Calculated properties

formula  system  functional  remark  result
substitutional O at a lattice site 3.9 Å below the stepped Ru(10-15) surface  O moves off-site on relaxation  BEEF-vdW on rescaled rev-vdW-DF2 geometries  the same calculation in rev-vdW-DF2 missed its lab check on pure metals  substitutional formation energy E_f (μ_O from gaseous H2O minus H2, μ_Ru from bulk solid Ru) 3.71 eV
reaction CO* → C* + O* on Ir(111) precovered with 3.9 CH per nm²  slab cell with a surface area of 1.03 nm²  r2SCAN+rVV10//rev-vdW-DF2  not checked against measurements  energy of reaction with all species adsorbed separately 1.63 eV